Relaxed structures from a DFT study of Au at the Σ3 (112)[1-10] symmetric tilt grain boundary in bcc Mo

They can include metastable forms and reference structures, such as a clean host or a free molecule. Learned potentials proposed many of the starting structures, and made any amorphous part.

A periodic cell (1 Au and 119 Mo atoms), relaxed in r2SCAN with the first 18 atoms held:
120
Lattice="8.9117 0 0 4.4559 8.186 0 0 0 25.8702" pbc="T T T"
Mo 2.228 0.467 0
Mo 6.684 0.467 0
Mo 2.228 3.196 0
Mo 6.684 3.196 0
Mo 6.684 5.924 0
Mo 11.14 5.924 0
Mo 4.456 2.271 1.358
Mo 8.912 2.271 1.358
Mo 4.456 5 1.358
Mo 8.912 5 1.358
Mo 4.456 7.728 1.358
Mo 8.912 7.728 1.358
Mo 4.456 2.271 24.513
Mo 8.912 2.271 24.513
Mo 4.456 5 24.513
Mo 8.912 5 24.513
Mo 4.456 7.728 24.513
Mo 8.912 7.728 24.513
Mo 2.226 1.378 2.612
Mo 6.683 1.378 2.613
Mo 6.682 4.107 2.611
Mo 11.138 4.107 2.612
Mo 6.684 6.835 2.61
Mo 11.137 6.835 2.609
Mo 4.453 0.459 3.897
Mo 8.908 0.458 3.901
Mo 4.453 3.186 3.898
Mo 8.909 3.19 3.897
Mo 4.453 5.916 3.896
Mo 8.909 5.914 3.903
Mo 2.221 2.289 5.179
Mo 6.682 2.29 5.179
Mo 6.679 5.018 5.178
Mo 11.137 5.018 5.177
Mo 6.68 7.745 5.18
Mo 11.135 7.745 5.181
Mo 4.451 1.386 6.471
Mo 8.908 1.392 6.46
Mo 4.452 4.12 6.469
Mo 8.908 4.106 6.485
Mo 4.452 6.84 6.46
Mo 8.908 6.84 6.466
Mo 2.228 0.484 7.754
Mo 6.676 0.485 7.755
Mo 2.215 3.221 7.758
Mo 6.688 3.22 7.758
Mo 6.686 5.941 7.759
Mo 11.13 5.941 7.76
Mo 4.45 2.328 9.018
Mo 4.451 5.033 9.048
Mo 4.449 7.743 8.975
Mo 8.906 7.767 9.04
Mo 8.907 2.287 9.077
Mo 8.906 5.067 9.056
Mo 2.265 1.422 10.304
Mo 6.633 1.423 10.305
Mo 6.68 4.131 10.322
Mo 11.131 4.13 10.323
Mo 6.638 6.868 10.355
Mo 11.171 6.866 10.355
Mo 4.448 0.506 11.557
Au 8.904 0.525 11.585
Mo 4.448 3.218 11.595
Mo 8.904 3.315 11.582
Mo 4.449 5.894 11.6
Mo 8.903 5.999 11.591
Mo 2.185 2.248 12.91
Mo 6.709 2.245 12.909
Mo 6.679 4.967 12.96
Mo 11.126 4.968 12.961
Mo 6.698 7.659 12.988
Mo 11.108 7.661 12.986
Mo 4.448 0.407 14.273
Mo 8.904 0.414 14.294
Mo 4.448 3.128 14.284
Mo 8.904 3.157 14.31
Mo 4.447 5.868 14.316
Mo 8.904 5.862 14.304
Mo 6.678 6.782 15.548
Mo 11.131 6.782 15.549
Mo 2.212 1.325 15.557
Mo 6.685 1.324 15.557
Mo 2.221 4.046 15.557
Mo 6.677 4.045 15.557
Mo 4.45 2.239 16.828
Mo 8.907 2.241 16.835
Mo 4.451 4.97 16.838
Mo 8.906 4.975 16.846
Mo 4.45 7.696 16.842
Mo 8.906 7.707 16.832
Mo 2.224 0.428 18.117
Mo 6.679 0.428 18.118
Mo 2.224 3.158 18.121
Mo 6.679 3.157 18.12
Mo 6.679 5.885 18.118
Mo 11.134 5.884 18.119
Mo 4.452 1.341 19.404
Mo 8.907 1.339 19.407
Mo 4.452 4.066 19.404
Mo 8.907 4.067 19.406
Mo 4.452 6.799 19.408
Mo 8.908 6.8 19.408
Mo 2.224 2.253 20.696
Mo 6.68 2.252 20.697
Mo 6.681 4.983 20.697
Mo 11.136 4.983 20.698
Mo 6.68 7.71 20.698
Mo 11.136 7.709 20.698
Mo 4.453 0.434 21.976
Mo 8.909 0.436 21.976
Mo 4.453 3.163 21.975
Mo 8.909 3.162 21.976
Mo 4.453 5.89 21.974
Mo 8.909 5.89 21.975
Mo 2.227 1.364 23.261
Mo 6.683 1.364 23.261
Mo 2.227 4.092 23.262
Mo 6.682 4.092 23.261
Mo 6.683 6.821 23.261
Mo 11.139 6.822 23.261

A periodic cell (1 Au and 119 Mo atoms), relaxed in r2SCAN with the first 18 atoms held:
120
Lattice="8.9117 0 0 4.4559 8.186 0 0 0 25.8702" pbc="T T T"
Mo 2.228 0.467 0
Mo 6.684 0.467 0
Mo 2.228 3.196 0
Mo 6.684 3.196 0
Mo 6.684 5.924 0
Mo 11.14 5.924 0
Mo 4.456 2.271 1.358
Mo 8.912 2.271 1.358
Mo 4.456 5 1.358
Mo 8.912 5 1.358
Mo 4.456 7.728 1.358
Mo 8.912 7.728 1.358
Mo 4.456 2.271 24.513
Mo 8.912 2.271 24.513
Mo 4.456 5 24.513
Mo 8.912 5 24.513
Mo 4.456 7.728 24.513
Mo 8.912 7.728 24.513
Mo 2.227 1.372 2.611
Mo 6.683 1.371 2.611
Mo 6.682 4.101 2.61
Mo 11.139 4.101 2.611
Mo 6.683 6.83 2.612
Mo 11.138 6.829 2.611
Mo 4.454 0.448 3.894
Mo 8.907 0.447 3.894
Mo 4.453 3.176 3.898
Mo 8.91 3.176 3.897
Mo 4.453 5.905 3.897
Mo 8.909 5.905 3.897
Mo 2.223 2.269 5.176
Mo 6.68 2.271 5.177
Mo 6.68 4.998 5.177
Mo 11.136 5.002 5.177
Mo 6.68 7.728 5.176
Mo 11.135 7.729 5.181
Mo 4.453 1.367 6.468
Mo 8.908 1.367 6.468
Mo 4.451 4.096 6.465
Mo 8.909 4.097 6.465
Mo 4.454 6.824 6.465
Mo 8.906 6.823 6.465
Mo 2.224 0.451 7.74
Mo 6.68 0.457 7.754
Mo 2.224 3.193 7.755
Mo 6.68 3.186 7.759
Mo 6.68 5.915 7.758
Mo 11.136 5.913 7.772
Mo 4.452 2.282 9.03
Mo 8.906 2.282 9.029
Mo 4.444 5.014 9.035
Mo 8.913 5.014 9.035
Mo 4.451 7.743 9.041
Mo 8.907 7.744 9.041
Mo 2.22 1.36 10.269
Mo 6.677 1.359 10.327
Mo 2.221 4.076 10.335
Mo 6.678 4.09 10.311
Mo 6.677 6.81 10.33
Mo 11.133 6.834 10.337
Mo 4.425 0.474 11.595
Mo 8.926 0.474 11.593
Mo 4.466 3.213 11.578
Mo 8.885 3.214 11.579
Mo 4.441 5.919 11.569
Mo 8.911 5.919 11.568
Au 2.221 2.143 12.938
Mo 6.674 2.257 12.939
Mo 6.674 4.958 12.938
Mo 11.129 5.031 12.937
Mo 6.672 7.553 12.94
Mo 11.132 7.741 12.938
Mo 4.424 0.463 14.277
Mo 8.926 0.462 14.279
Mo 4.467 3.202 14.295
Mo 8.884 3.201 14.294
Mo 4.439 5.907 14.302
Mo 8.911 5.909 14.302
Mo 6.676 1.352 15.547
Mo 2.22 4.067 15.537
Mo 6.677 6.802 15.543
Mo 11.132 6.827 15.536
Mo 2.22 1.351 15.606
Mo 6.677 4.083 15.563
Mo 4.451 2.274 16.843
Mo 8.904 2.274 16.843
Mo 4.443 5.006 16.837
Mo 8.913 5.006 16.837
Mo 4.45 7.735 16.832
Mo 8.907 7.736 16.832
Mo 2.224 0.445 18.132
Mo 6.679 0.449 18.119
Mo 2.223 3.186 18.117
Mo 6.679 3.179 18.113
Mo 6.679 5.909 18.115
Mo 11.135 5.906 18.099
Mo 4.453 1.363 19.403
Mo 8.908 1.362 19.403
Mo 4.451 4.091 19.406
Mo 8.909 4.092 19.407
Mo 4.454 6.818 19.407
Mo 8.905 6.818 19.406
Mo 2.224 2.266 20.696
Mo 6.68 2.269 20.696
Mo 6.68 4.995 20.695
Mo 11.136 4.999 20.695
Mo 6.681 7.725 20.695
Mo 11.136 7.727 20.691
Mo 4.455 0.444 21.977
Mo 8.908 0.444 21.977
Mo 4.453 3.174 21.973
Mo 8.909 3.174 21.974
Mo 4.453 5.903 21.974
Mo 8.909 5.902 21.975
Mo 2.227 1.37 23.26
Mo 6.683 1.369 23.26
Mo 6.683 4.098 23.261
Mo 11.139 4.099 23.26
Mo 6.683 6.827 23.259
Mo 11.138 6.827 23.26

A periodic cell (1 Au and 119 Mo atoms), relaxed in r2SCAN with the first 18 atoms held:
120
Lattice="8.9117 0 0 4.4559 8.186 0 0 0 25.8702" pbc="T T T"
Mo 2.228 0.467 0
Mo 6.684 0.467 0
Mo 2.228 3.196 0
Mo 6.684 3.196 0
Mo 6.684 5.924 0
Mo 11.14 5.924 0
Mo 4.456 2.271 1.358
Mo 8.912 2.271 1.358
Mo 4.456 5 1.358
Mo 8.912 5 1.358
Mo 4.456 7.728 1.358
Mo 8.912 7.728 1.358
Mo 4.456 2.271 24.513
Mo 8.912 2.271 24.513
Mo 4.456 5 24.513
Mo 8.912 5 24.513
Mo 4.456 7.728 24.513
Mo 8.912 7.728 24.513
Mo 2.227 1.37 2.613
Mo 6.683 1.371 2.611
Mo 6.683 4.099 2.611
Mo 11.139 4.102 2.612
Mo 6.683 6.828 2.611
Mo 11.139 6.827 2.617
Mo 4.454 0.447 3.9
Mo 8.909 0.447 3.899
Mo 4.452 3.177 3.896
Mo 8.911 3.177 3.896
Mo 4.456 5.905 3.895
Mo 8.908 5.905 3.896
Mo 2.224 2.27 5.171
Mo 6.68 2.268 5.181
Mo 6.68 4.999 5.18
Mo 11.136 4.988 5.191
Mo 6.681 7.721 5.169
Mo 11.136 7.724 5.175
Mo 4.456 1.362 6.462
Mo 8.904 1.362 6.462
Mo 4.444 4.096 6.465
Mo 8.916 4.097 6.464
Mo 4.448 6.817 6.467
Mo 8.912 6.817 6.467
Mo 2.223 0.435 7.699
Mo 6.679 3.194 7.744
Mo 6.68 0.443 7.756
Mo 2.225 3.162 7.785
Mo 6.68 5.902 7.762
Mo 11.136 5.939 7.769
Mo 4.508 2.296 9.006
Mo 8.849 2.295 9.006
Mo 4.447 5.011 9.033
Mo 8.911 5.01 9.033
Mo 4.482 7.753 9.065
Mo 8.874 7.755 9.064
Mo 6.677 1.341 10.325
Au 2.222 1.382 10.348
Mo 6.678 4.059 10.339
Mo 11.132 4.153 10.308
Mo 6.677 6.745 10.331
Mo 11.133 6.824 10.332
Mo 4.49 0.409 11.63
Mo 8.861 0.409 11.628
Mo 4.416 3.145 11.552
Mo 8.936 3.142 11.553
Mo 4.447 5.895 11.588
Mo 8.904 5.896 11.586
Mo 6.675 2.256 12.937
Mo 6.674 4.964 12.935
Mo 11.13 4.996 12.942
Mo 6.673 7.705 12.931
Mo 2.219 2.291 13
Mo 11.131 7.697 12.962
Mo 4.451 0.456 14.307
Mo 8.901 0.457 14.306
Mo 4.441 3.188 14.285
Mo 8.909 3.19 14.285
Mo 4.448 5.913 14.3
Mo 8.902 5.913 14.3
Mo 2.22 1.358 15.548
Mo 6.677 1.362 15.547
Mo 6.676 6.818 15.545
Mo 6.676 4.082 15.551
Mo 11.133 4.093 15.564
Mo 11.133 6.814 15.563
Mo 4.449 2.284 16.837
Mo 8.907 2.285 16.838
Mo 4.454 5.011 16.834
Mo 8.902 5.011 16.834
Mo 4.451 7.741 16.838
Mo 8.905 7.741 16.838
Mo 2.223 0.458 18.116
Mo 6.679 0.46 18.118
Mo 2.223 3.186 18.115
Mo 6.68 3.187 18.117
Mo 6.679 5.916 18.117
Mo 11.135 5.917 18.123
Mo 4.451 1.366 19.407
Mo 8.908 1.366 19.408
Mo 4.453 4.094 19.407
Mo 8.907 4.095 19.407
Mo 4.452 6.822 19.406
Mo 8.907 6.822 19.406
Mo 2.225 2.272 20.696
Mo 6.68 2.272 20.696
Mo 6.68 5.001 20.696
Mo 11.136 5.001 20.696
Mo 6.68 7.73 20.696
Mo 11.136 7.731 20.698
Mo 4.453 0.447 21.974
Mo 8.91 0.447 21.975
Mo 4.454 3.176 21.975
Mo 8.909 3.177 21.975
Mo 4.453 5.905 21.975
Mo 8.91 5.905 21.975
Mo 2.227 1.372 23.261
Mo 6.683 1.371 23.261
Mo 6.683 4.099 23.261
Mo 11.139 4.1 23.261
Mo 6.683 6.828 23.262
Mo 11.139 6.829 23.261

A slab (1 Au and 119 Mo atoms), relaxed in r2SCAN with the first 18 atoms held:
120
Lattice="8.9117 0 0 4.4559 8.186 0 0 0 37.14" pbc="T T F"
Mo 4.454 2.361 16.59
Mo 8.91 2.361 16.59
Mo 4.454 5.09 16.59
Mo 8.91 5.09 16.59
Mo 4.454 7.818 16.59
Mo 8.91 7.818 16.59
Mo 2.226 0.507 17.919
Mo 6.682 0.507 17.919
Mo 2.226 3.236 17.919
Mo 6.682 3.236 17.919
Mo 6.682 5.965 17.919
Mo 11.138 5.965 17.919
Mo 4.454 2.205 19.281
Mo 8.91 2.205 19.281
Mo 4.454 4.934 19.281
Mo 8.91 4.934 19.281
Mo 4.454 7.663 19.281
Mo 8.91 7.663 19.281
Au 8.905 0.366 6.298
Mo 4.452 0.498 6.517
Mo 4.449 3.199 6.509
Mo 8.907 3.233 6.533
Mo 4.453 5.775 6.486
Mo 8.906 6.001 6.537
Mo 2.265 1.442 7.598
Mo 6.637 1.442 7.599
Mo 6.71 4.143 7.599
Mo 11.105 4.144 7.599
Mo 6.631 6.873 7.573
Mo 11.184 6.873 7.574
Mo 4.452 2.389 8.898
Mo 8.91 2.373 8.868
Mo 4.454 5.086 8.866
Mo 8.909 5.157 8.877
Mo 4.452 7.84 8.943
Mo 8.909 7.847 8.879
Mo 2.219 0.548 10.152
Mo 6.688 0.549 10.151
Mo 2.214 3.276 10.165
Mo 6.693 3.276 10.166
Mo 6.686 6.002 10.158
Mo 11.132 6.001 10.157
Mo 4.454 1.441 11.481
Mo 8.91 1.454 11.498
Mo 4.454 4.178 11.483
Mo 8.909 4.172 11.475
Mo 4.454 6.906 11.467
Mo 8.91 6.909 11.489
Mo 6.68 7.799 12.748
Mo 11.139 7.799 12.748
Mo 2.222 2.342 12.755
Mo 6.685 2.343 12.755
Mo 6.677 5.076 12.754
Mo 11.143 5.076 12.754
Mo 4.454 0.537 14.037
Mo 8.909 0.528 14.031
Mo 4.454 3.262 14.035
Mo 8.91 3.268 14.036
Mo 4.454 5.992 14.041
Mo 8.91 5.993 14.031
Mo 2.226 1.451 15.311
Mo 6.683 1.451 15.311
Mo 6.682 4.18 15.313
Mo 11.138 4.179 15.312
Mo 6.684 6.909 15.316
Mo 11.136 6.908 15.315
Mo 2.226 1.325 20.534
Mo 6.683 1.325 20.534
Mo 2.227 4.054 20.534
Mo 6.682 4.054 20.533
Mo 6.683 6.783 20.534
Mo 11.138 6.783 20.534
Mo 4.455 0.398 21.832
Mo 8.911 0.398 21.832
Mo 4.455 3.126 21.832
Mo 8.911 3.126 21.832
Mo 4.455 5.855 21.832
Mo 8.911 5.856 21.832
Mo 2.228 2.227 23.103
Mo 6.684 2.227 23.103
Mo 6.684 4.956 23.103
Mo 11.139 4.956 23.103
Mo 6.683 7.684 23.104
Mo 11.14 7.684 23.103
Mo 4.456 1.304 24.397
Mo 8.912 1.304 24.397
Mo 4.456 4.032 24.397
Mo 8.912 4.032 24.397
Mo 4.456 6.761 24.397
Mo 8.912 6.761 24.397
Mo 2.228 0.409 25.661
Mo 6.684 0.409 25.66
Mo 2.228 3.137 25.66
Mo 6.684 3.137 25.66
Mo 6.684 5.866 25.661
Mo 11.14 5.866 25.661
Mo 4.456 2.236 26.988
Mo 8.912 2.236 26.988
Mo 4.456 4.964 26.988
Mo 8.912 4.964 26.988
Mo 4.456 7.693 26.988
Mo 8.912 7.693 26.988
Mo 2.228 1.353 28.266
Mo 6.684 1.353 28.266
Mo 2.228 4.081 28.266
Mo 6.684 4.081 28.266
Mo 6.684 6.81 28.266
Mo 11.14 6.81 28.266
Mo 4.455 0.368 29.558
Mo 8.911 0.368 29.558
Mo 4.455 3.097 29.558
Mo 8.911 3.097 29.558
Mo 4.455 5.826 29.558
Mo 8.911 5.826 29.558
Mo 2.228 2.173 30.635
Mo 6.684 2.173 30.635
Mo 6.684 4.902 30.635
Mo 11.14 4.902 30.635
Mo 6.684 7.631 30.635
Mo 11.14 7.631 30.635

A slab (1 Au and 120 Mo atoms), relaxed in r2SCAN with the first 18 atoms held:
121
Lattice="8.9117 0 0 4.4559 8.186 0 0 0 37.14" pbc="T T F"
Mo 4.454 2.361 16.59
Mo 8.91 2.361 16.59
Mo 4.454 5.09 16.59
Mo 8.91 5.09 16.59
Mo 4.454 7.818 16.59
Mo 8.91 7.818 16.59
Mo 2.226 0.507 17.919
Mo 6.682 0.507 17.919
Mo 2.226 3.236 17.919
Mo 6.682 3.236 17.919
Mo 6.682 5.965 17.919
Mo 11.138 5.965 17.919
Mo 4.454 2.205 19.281
Mo 8.91 2.205 19.281
Mo 4.454 4.934 19.281
Mo 8.91 4.934 19.281
Mo 4.454 7.663 19.281
Mo 8.91 7.663 19.281
Au 2.228 2.146 5.091
Mo 4.419 0.499 6.483
Mo 8.942 0.499 6.485
Mo 4.46 3.223 6.496
Mo 8.9 3.221 6.495
Mo 4.47 5.951 6.512
Mo 8.892 5.952 6.513
Mo 6.68 1.404 7.563
Mo 6.681 4.136 7.578
Mo 11.136 4.152 7.559
Mo 6.681 6.854 7.611
Mo 11.136 6.887 7.578
Mo 2.224 1.382 7.655
Mo 4.455 2.391 8.88
Mo 8.909 2.39 8.88
Mo 4.451 5.12 8.88
Mo 8.914 5.12 8.88
Mo 4.444 7.846 8.887
Mo 8.92 7.845 8.888
Mo 11.138 5.994 10.149
Mo 2.227 0.531 10.184
Mo 6.682 0.543 10.151
Mo 2.226 3.278 10.16
Mo 6.683 3.27 10.153
Mo 6.682 5.998 10.162
Mo 4.454 1.451 11.486
Mo 8.91 1.451 11.486
Mo 4.454 4.178 11.485
Mo 8.911 4.178 11.485
Mo 4.451 6.905 11.484
Mo 8.914 6.905 11.484
Mo 11.138 7.8 12.748
Mo 2.226 2.342 12.756
Mo 6.682 2.34 12.753
Mo 6.682 5.066 12.753
Mo 11.138 5.07 12.751
Mo 6.682 7.797 12.754
Mo 4.455 0.534 14.035
Mo 8.909 0.535 14.035
Mo 4.454 3.264 14.035
Mo 8.91 3.264 14.035
Mo 4.453 5.992 14.037
Mo 8.911 5.992 14.037
Mo 6.682 1.45 15.311
Mo 2.226 1.45 15.313
Mo 6.682 4.179 15.312
Mo 11.138 4.179 15.313
Mo 6.682 6.907 15.312
Mo 11.138 6.907 15.312
Mo 2.227 1.326 20.534
Mo 6.683 1.326 20.534
Mo 2.227 4.054 20.534
Mo 6.683 4.055 20.534
Mo 6.683 6.783 20.534
Mo 11.138 6.783 20.534
Mo 4.455 0.399 21.832
Mo 8.911 0.399 21.832
Mo 4.455 3.127 21.832
Mo 8.911 3.127 21.832
Mo 4.455 5.856 21.832
Mo 8.911 5.856 21.832
Mo 2.228 2.228 23.104
Mo 6.684 2.228 23.103
Mo 6.684 4.956 23.103
Mo 11.14 4.956 23.103
Mo 6.684 7.685 23.103
Mo 11.139 7.685 23.103
Mo 4.456 1.304 24.397
Mo 8.912 1.304 24.397
Mo 4.456 4.033 24.397
Mo 8.912 4.033 24.397
Mo 4.456 6.761 24.397
Mo 8.912 6.761 24.397
Mo 2.228 0.409 25.66
Mo 6.684 0.409 25.66
Mo 2.228 3.138 25.66
Mo 6.684 3.138 25.66
Mo 6.684 5.866 25.66
Mo 11.14 5.867 25.66
Mo 4.456 2.236 26.988
Mo 8.912 2.236 26.988
Mo 4.456 4.965 26.988
Mo 8.912 4.965 26.988
Mo 4.456 7.693 26.988
Mo 8.912 7.693 26.988
Mo 2.228 1.353 28.265
Mo 6.684 1.353 28.265
Mo 2.229 4.082 28.265
Mo 6.684 4.082 28.265
Mo 6.684 6.81 28.265
Mo 11.14 6.81 28.265
Mo 4.456 0.369 29.557
Mo 8.912 0.369 29.557
Mo 4.456 3.097 29.557
Mo 8.912 3.097 29.557
Mo 4.456 5.826 29.557
Mo 8.912 5.826 29.557
Mo 2.229 2.174 30.635
Mo 6.684 2.174 30.635
Mo 6.684 4.902 30.635
Mo 11.14 4.902 30.634
Mo 6.684 7.631 30.635
Mo 11.14 7.631 30.635
